HSE06 on r2SCAN geometries gives an O atom (bonded to 4 Zn; 3.17 Å from the defect) at an O vacancy (charge +2; the missing O was bonded to 1 Ga and 2 Zn; nearest metals Ga at 1.8 Å, Zn at 2.1 Å, Zn at 2.5 Å, Zn at 3.2 Å and Zn at 3.6 Å) in non-crystalline Ga-Zn oxide of metal composition Ga:Zn = 1:5 (remark: such values missed their lab check; a learned potential made the glass) a quadrupole coupling C_Q of ¹⁷O of -1.61 MHz.
ωB97X-D3(BJ) gives the product complex of the gas-phase protolysis Ti(N(CH3)2)2Cl2 + HCl → Ti(N(CH3)2)Cl3 + HN(CH3)2 (singlet state) a H-N distance (bond that the reaction forms) of 1.02 Å and a H-N Mayer bond order (bond that the reaction forms) of 0.94.
r2SCAN-D4/SMD//B3LYP-D4 with no outer waters gives the aqueous conversion of [Ti(C2O4)2(H2O)3] (pentagonal bipyramidal, singlet, ligand bound by 4 carboxyl O) to [Ti(C2O4)2(H2O)2] (octahedral, singlet, ligand bound by 4 carboxyl O) (balanced by liquid water; ligand, in any protonation state: oxalate) (remark: not checked against measurements) a standard Gibbs energy change at 25 °C of -7.4 kJ/mol.
HSE06 on r2SCAN geometries gives B substituting for Ga at an undissociated screw dislocation in AsGa (F-43m) (Burgers vector 1/2⟨110⟩, line along ⟨110⟩, core structure: glide set, reconstructed with a double period, one defect per 16.0 Å of line) (remark: not checked against measurements) a most stable charge state (at the core, Fermi level at mid-gap) of 0.00 e, a most stable charge state (in the bulk, Fermi level at mid-gap) of 0.00 e, a transition level above the bulk valence band (+2/0, at the core) of 0.25 eV and a transition level above the bulk valence band (0/-2, at the core) of 1.02 eV.
binary-encounter-Bethe (BEB) theory on G0W0 levels//ωB97X-D3(BJ) predicts that gaseous Rh(hfac) (name: (hexafluoroacetylacetonato)rhodium) (remark: not checked against measurements; a ground state's spin is unsure) has an electron-impact ionization rate coefficient (Maxwellian electrons, kT = 2 eV) of 5.3e-16 m³/s, an electron-impact ionization rate coefficient (Maxwellian electrons, kT = 3 eV) of 4e-15 m³/s, an electron-impact ionization rate coefficient (Maxwellian electrons, kT = 5 eV) of 2.6e-14 m³/s and an electron-impact ionization rate coefficient (Maxwellian electrons, kT = 10 eV) of 1.4e-13 m³/s.
RPBE ΔSCF on r2SCAN+rVV10 geometries predicts that a surface Ti atom (bonded to 5 N and H; 0.1 Å below the adsorbate-free surface's top heavy atom; one of 2 alike) beside intact adsorbed SiH2 on pristine TiN(100) (surface coverage 0.86 nm⁻²) (remark: its lab check passed, but had no case like this) has a core-level Ti 2p3/2 binding-energy shift (relative to the substrate's own line) of 0.03 eV.
HSE06 predicts that a germanium dangling bond with two Si back-bonds and one Ge back-bond near the SiO2/Si0.25Ge0.75(001) interface, Si0.25Ge0.75 relaxed (1.4 Å into the Si0.25Ge0.75 from interface 1, total charge 0, reaction: Ge• + HCl → Ge-Cl + H) (remark: one path at one site in one model; the released atom ends up bonded, not free; not checked against measurements) has a forward barrier of 0.89 eV, a reverse barrier of 1.07 eV and a reaction energy (final less initial state) of -0.17 eV.
RPBE on r2SCAN+rVV10 geometries gives the short-circuited Ir/o-Hf0.5Zr0.5O2/Ir heterostructure (polar Pca2_1 phase, all layers (001)-oriented) (8-cation-plane slab with ordered cations, fcc Ir epitaxially strained to the slab, atomically abrupt contacts, no domain walls, zero of polarization at cubic fluorite) (remark: not checked against measurements; the electrode is strained by up to 7.4%; an electrode reconstructed) an out-of-plane electric field in the film (negative if it opposes the polarization) of 4.6 MV/cm.
HSE06 on r2SCAN geometries predicts that a Ga atom (with a share of the trapped electrons; neighbours O at 1.84, 1.89 and 1.92 Å; nearest metal Ga at 2.38 Å; 2.28 Å from the defect) at interstitial H (charge -1; as a hydroxyl; nearest metals Ga at 2.3 Å, Ga at 2.4 Å, Ga at 2.6 Å, Ga at 2.7 Å and Zn at 3.1 Å) in non-crystalline Ga-Zn oxide of metal composition Ga:Zn = 5:1 (remark: such values missed their lab check; a learned potential made the glass; metals trap two of the electrons) has a quadrupole coupling C_Q of ⁷¹Ga of -30.1 MHz and a field-gradient asymmetry η of 0.51.
RPBE//rev-vdW-DF2 gives the reaction Pt(CH3)3(Cp)* → Pt(CH3)2(Cp)* + CH3* on Pt(111) an energy of the transition state relative to the gas-phase reactant of 1.73 eV.
LAK on r2SCAN geometries predicts that an O atom (bonded to 3 Ga; 3.69 Å from the defect) at interstitial H (charge -1; as a hydroxyl; nearest metals Ga at 2.4 Å, Ga at 2.6 Å, Ga at 2.6 Å, Ga at 2.7 Å and Ga at 2.8 Å) in a-Ga2O3 (remark: such values missed their lab check; a learned potential made the glass; metals trap two of the electrons; includes a lasting rearrangement of the glass) has a quadrupole coupling C_Q of ¹⁷O of 5.23 MHz.
HSE06 gives a Ce-for-C substitution in CN4Si2 (Aea2) (remark: this charge state isn't settled) a distance from the Ce atom to its nearest neighbour, N (charge +4) of 2.49 Å, a displacement of the Ce atom from the lattice site (charge +4) of 2.29 Å, a distance from the Ce atom to its nearest neighbour, N (charge +3) of 2.43 Å, a displacement of the Ce atom from the lattice site (charge +3) of 2.25 Å, a distance from the Ce atom to its nearest neighbour, N (charge +1) of 1.88 Å and a displacement of the Ce atom from the lattice site (charge +1) of 1.72 Å.
HSE06 predicts that Tc on Ge's site in rutile GeO2 (P42/mnm) (charge -1, spin 1, about D2h symmetry, nucleus: Ge with 6 O at 1.83 to 1.93 Å, 2.9 Å from the atom with the most spin, mean of 2 alike) (remark: the isotropic part lacks core polarization) has an isotropic ⁷³Ge hyperfine coupling a of 4.77 MHz and an axial ⁷³Ge hyperfine coupling b (A∥ = a + 2b) of 0.09 MHz.
r2SCAN+rVV10//rev-vdW-DF2 gives the reaction CH3CH2I* → C2H5* + I* on Ru(0001) precovered with 11.8 F per nm² (1.02 nm² cell) (remark: not checked against measurements; the layer rearranges into a higher form than its reference, and a lower one may exist) a reaction energy (each species adsorbed separately) of 0.14 eV.
RPBE predicts that an interstitial C atom at the Ti(0001)/CoSi2(111) coincidence interface with Si termination on the CoSi2 side (1 solute per 0.86 nm², 7:12 surface unit cell match, twist angle 10.9°, Ti strain -2.2% and -2.2%) (remark: not checked against measurements; an idealized interface, with no sites tried inside the Ti; the partner has distorted; it's nearly two separate defects in one place; it has slipped into the other material's first layer; the interface was relaxed in a higher electronic state) has a segregation energy from its most stable form, which pushes one Co off its site into an interstice, in bulk CoSi2 (negative if bound) (most stable site) of -4.19 eV.
HSE06 on r2SCAN geometries predicts that an O atom (bonded to 2 Ga and 1 Zn; 3.61 Å from the defect) at an O vacancy holding one H (charge +1; as H on metal; the missing O was bonded to 3 Ga and 1 Zn; nearest metals Ga at 1.8 Å, Ga at 2.0 Å, Ga at 2.4 Å, Zn at 2.6 Å and Ga at 3.6 Å) in amorphous In-Ga-Zn-O (In:Ga:Zn = 1:4:1) (remark: such values missed their lab check; a learned potential made the glass) has a quadrupole coupling C_Q of ¹⁷O of -4.66 MHz.
BEEF-vdW on rev-vdW-DF2 geometries predicts that an ordered monolayer of the amine C4H11N (R-NH2 → RNH2*, R = butyl) on clean AlN(10-10) (molecules packed at 3.24 per nm², 1 to a cell) (remark: not checked against measurements; protons moved, so the layer isn't quite the equation's product) has a reaction energy per molecule (from the uncoated surface and the gas, negative if favourable) of -2.51 eV.
LAK on r2SCAN geometries predicts that Zr-substituted GaAs (F-43m, 3.12% Zr occupancy on the Ga site, 6.9×10²⁰ cm⁻³) (periodic dopants in the neutral charge state, lattice vectors of the r2SCAN-relaxed undoped host, spin-orbit effects omitted) (remark: not checked against measurements; one dopant per cell can't show mixed charge states) has a number of free carriers per dopant in the host's bands of 0.00.
PBEsol gives the band of the symmetric N-C stretch of CH3 bonded to N (3 modes per cell) at the reacting site after the step O-H* + Hf(NMe2)4 → O-Hf(NMe2)3* + HNMe2 on Si0.5Ge0.5(100) in which the dimer Si carries OH and the dimer Ge carries H, alternating sides along the row (slab model with a cell area of 1.2 nm²) (remark: one random arrangement of the alloy; the product may have lower forms) a harmonic wavenumber (intensity-weighted mean) of 953 cm-1.
HSE06 gives the F–Cl complex (F_i–Cl_O) in monoclinic O2Zr (P21/c) (ground-state configuration in each charge state) (remark: not checked against measurements) a change in formation energy at a hydrostatic volume change of -1.5% (charge 0) of 152 meV, a change in formation energy at a hydrostatic volume change of +1.5% (charge 0) of -143 meV, a change in formation energy at -2% biaxial strain in the (001) plane (charge 0) of 353 meV, a change in formation energy at +2% biaxial strain in the (001) plane (charge 0) of -275 meV, a change in formation energy at -1% strain under uniaxial stress along [100] (charge 0) of -2 meV and a change in formation energy at +1% strain under uniaxial stress along [100] (charge 0) of 1 meV.
HISS predicts that a Si dangling bond (backed by three Si, a centre of the Pb family) near the interface of SiO2 on Si(001), model 2 (1.2 Å into the Si from interface 2, total charge 0, reaction: Si-H + NH3 → Si-NH2 + H2) (remark: one path at one site in one model; the bonds that change differ from those named; the products have a lower arrangement; not checked against measurements) has an energy of the final state relative to the neutral passivated site alone and NH3 in the gas of 1.60 eV.
r2SCAN-D4//ωB97X-D3(BJ) gives the gas-phase dissociative electron attachment e⁻ + Mg(EtCp)(OH) → Mg(OH) + EtCp⁻ (remark: not checked against measurements) a thermochemical threshold energy at 0 K of 1.68 eV.
ωB97X-D3(BJ) gives gaseous RhH(acac)F (acac: acetylacetonate) a dipole moment of 6.35 D.
r2SCAN+rVV10 predicts that the band of the symmetric Mo-C stretch of CH2 bonded to two Mo and O (mixed with the skeletal bend at O bonded to C and two Mo; skeletal bend at Mo bonded to C and 10 Mo; one mode per cell) at the reacting site after the step OMe* → H2C=O* + H* (earlier: OMe is adsorbed alone) on pristine Mo(110) slab (slab model with a cell area of 1.1 nm²) (remark: such values missed their lab check in r2SCAN+rVV10; the product may have lower forms) has a harmonic wavenumber of 437 cm-1 and a harmonic wavenumber with D in place of H of 409 cm-1.
r2SCAN predicts that Zn2SnO4 (P4122):Ce_Zn 12.5%, 3.1×10²¹ cm⁻³ (dopants neutral and periodically repeated, 4-fold coordinated by O, cell held at the undoped r2SCAN lattice) (remark: not checked against measurements) has a mean linear lattice strain if the cell were freed of 2.151 %, a lattice strain along c if the cell were freed of 2.283 %, a lattice strain perpendicular to c if the cell were freed of 2.085 %, a linear lattice strain per dopant density of 6.97 Å³ and a theoretical change in the band gap from the dopants' lattice strain alone of -0.271 eV.
harmonic transition-state theory on optB88-vdW//rev-vdW-DF2 gives the reaction SiCl2* → SiCl* + Cl* on Co/Si-terminated CoSi2(110) (remark: the same calculation in rev-vdW-DF2 missed its lab check on barriers) a log10 of the forward rate constant in s⁻¹ (200 °C) of 7.9, a log10 of the forward rate constant in s⁻¹ (300 °C) of 8.7, a log10 of the forward rate constant in s⁻¹ (400 °C) of 9.3, a log10 of the backward rate constant in s⁻¹ (300 °C, per site at unit coverages) of 6.1 and a log10 of the reaction probability per collision from the gas (300 °C) of 0.0.
rev-vdW-DF2 gives an ordered monolayer of the carboxylic acid C5H10O2 (R-COOH → RCOO* + ½ H2, R = butyl) on clean Ta-terminated θ-TaN(0001) (molecules packed at 5.38 per nm², 2 to a cell) (remark: this kind of calculation missed its lab check; such tilts were far too large; a carboxylate has bent over, and binds through its carbon too) a mean tilt of the tails from the surface normal of 30.5 degrees.
RPBE gives Zn ad-cluster of 2 atoms on Ta(110) (lowest-lying isomer found, unreacted with the support) (remark: the same calculation in r2SCAN+rVV10 missed its lab check) a binding energy per atom against isolated adatoms (positive if bound) of -0.01 eV, an energy to detach one atom as an isolated adatom of -0.03 eV, an energy per atom relative to the bulk metal of -0.43 eV and a binding energy per atom against free atoms (positive if bound) of 1.17 eV.
RPBE//r2SCAN+rVV10 predicts that I-adsorbed ZrN(100) (θ = 7.2 I/nm², initially adsorbate-free surface) (in-plane supercell area: 0.84 nm2) has a work function of 4.79 eV and a change in work function from the unmodified surface of 2.66 eV.
HSE06 predicts that S on O's site next to interstitial H in α-quartz SiO2 (P3221) (charge 0, spin 1/2, about C1 symmetry, nucleus: H with 1 S at 2.21 Å, 3 O at 2.40 to 2.48 Å and 1 Si at 2.53 Å, part of the defect and with the most spin) (remark: this charge is never the stable one) has an isotropic ¹H hyperfine coupling a of 1277 MHz, an axial ¹H hyperfine coupling b (A∥ = a + 2b) of -3.69 MHz, a net spin on the atom (in its Voronoi cell) of 0.722 electrons, a net s spin on the atom (in its PAW sphere) of 0.340 electrons and a net p spin on the atom (in its PAW sphere) of 0.001 electrons.
r2SCAN predicts that an La atom occupying an W site in amorphous W2C (average over sites) (remark: not checked against measurements; a learned potential made the glass) has a substitution energy (against bulk La and bulk W) of 1.07 eV.
RPBE gives diffusion of the interstitial N along the coincidence interface of tetragonal MoSi2(110) with N-terminated wurtzite AlN(000-1) (surface cell ratio 4:9, misorientation 0.1°, ε1 = -2.8% and ε2 = -3.1% in AlN) (remark: the same calculation in r2SCAN missed its lab check; an idealized interface) a migration barrier (along [-111]) of 1.26 eV, a migration barrier (in the plane, perpendicular to [-111]) of 1.26 eV, a migration barrier in the easiest direction minus the bulk's of 0.39 eV and a migration barrier in the easiest direction minus the bulk's, plus the segregation energy of -3.04 eV.